Computed values

r2SCAN gives TiSe in P-6m2 an electric field gradient V_zz at Ti of 0.56 ×10²¹ V/m², an EFG asymmetry (Ti) of 0.00, a Ti quadrupolar coupling magnitude of 3.34 MHz, a maximum titanium nuclear quadrupole resonance (NQR) frequency of 0.717 MHz, an electric field gradient V_zz at Se of 1.53 ×10²¹ V/m² and an EFG asymmetry (Se) of 0.00.
r2SCAN gives BaCuGe in No. 187 an electric field gradient V_zz at Ba of -12.9 ×10²¹ V/m², an EFG asymmetry (Ba) of 0.00, a Ba quadrupolar coupling magnitude of 73.7 MHz, a maximum barium nuclear quadrupole resonance (NQR) frequency of 36.9 MHz, an electric field gradient V_zz at Cu of 2.85 ×10²¹ V/m² and an EFG asymmetry (Cu) of 0.00.
r2SCAN predicts that CuFeSe4 in No. 14 has an electric field gradient V_zz at Cu of 0.80 ×10²¹ V/m², an EFG asymmetry (Cu) of 0.80, a Cu quadrupolar coupling magnitude of 4.24 MHz, a maximum copper nuclear quadrupole resonance (NQR) frequency of 2.33 MHz, an electric field gradient V_zz at Fe of 9.53 ×10²¹ V/m² and an EFG asymmetry (Fe) of 0.29.
r2SCAN gives Yb2YSbO6 in No. 14 an electric field gradient V_zz at Y of 3.42 ×10²¹ V/m², an EFG asymmetry (Y) of 0.43, an electric field gradient V_zz at Sb of -2.35 ×10²¹ V/m², an EFG asymmetry (Sb) of 0.88, a Sb quadrupolar coupling magnitude of 30.9 MHz and a maximum antimony nuclear quadrupole resonance (NQR) frequency of 8.32 MHz.